Computed values

Crystal; System; Theory; Remark; log10 of the forward rate coefficient in s⁻¹ per surface site at 200 °C, for unit coverages of the reactants; log10 of the forward rate coefficient in s⁻¹ per surface site at 300 °C, for unit coverages of the reactants; log10 of the forward rate coefficient in s⁻¹ per surface site at 400 °C, for unit coverages of the reactants
reaction Rh(acac)(cod)* + O* → Rh(CH3C(O)CHC(CH2)O)(cod)* + OH* on Rh(211) precovered with 7.9 O per nm²; 1.78 nm² cell, acac: acetylacetonate, cod: 1,5-cyclooctadiene; harmonic transition-state theory on RPBE//rev-vdW-DF2; "the surface itself rearranges; the layer rearranges into a higher form than its reference, and a lower one may exist; the barrier may be too high, as the path starts above the reactants' lowest state; may be too fast, as any rise to the separated fragments isn't counted"; -12.1; -7.8; -4.8